compound & symmetry & system & method & formation energy [eV] \\
\hline
Fe4TiSi3 & P4/mmm & neutral Si-on-Ti antisite, 32-atom cell, from the pure elements & r²SCAN+rVV10 & 1.18 \\